First-principles data

Compound  Symmetry  Theory  Result
monoclinic TiSn6F16  C2/c  r2SCAN+rVV10  shear modulus 13.3 GPa; Young's modulus 33.7 GPa; Poisson ratio 0.27; density 4.81 g/cm³; hydrostatic bulk modulus 23.0 GPa; universal anisotropy index 1.6
tetragonal Ag2Au9Ga  P4/mmm  r²SCAN  nearest neighbours (Au–Au) 2.87 Å; nearest neighbours (Au–Ga) 2.87 Å; nearest neighbours (Ag–Au) 2.90 Å
orthorhombic ScCoSi3  Cmmm  r²SCAN  mean interband ε2 from 800 to 2500 nm 20
triclinic Li2AgPdF6  P1  r²SCAN  distance to the next valence band of its spin 0.16 eV
monoclinic C16H16BrNO  P21  r2SCAN+rVV10  energy above hull 180 meV/atom; cohesive energy 4.96 eV/atom; density 1.57 g/cm³
La2PtSi3  P6/mmm  r²SCAN  nearest neighbours (Si–Si) 2.38 Å; nearest neighbours (Pt–Si) 2.40 Å; nearest neighbours (La–Pt) 3.26 Å; nearest neighbours (La–Si) 3.26 Å
C14 PrMn2  P63/mmc  r²SCAN  mean Bader charge (Pr) 1.01 e; mean Bader charge (Mn) -0.50 e
Rh2GaB2  I4/mmm  r²SCAN  formation energy -0.37 eV per atom